Computed values

GaAuPt [Imm2] / DFT-r2SCAN / E_form: -0.4 eV/atom
C₁₃H₁₄O₆ [P1̄] / r²SCAN+rVV10 / E_form: -0.4 eV/atom
Ir₂LaSi₄ [Pnma] / DFT-r2SCAN / E_form: -0.8 eV/atom
Pt₂Ir₃Co₂ [Cmmm] / DFT-r2SCAN / E_form: 0.0 eV/atom